DFT results

compound; space group; functional; ΔE_f [eV/atom]
TaFeBiO₆; P4₂nm; r2SCAN+U; -2.0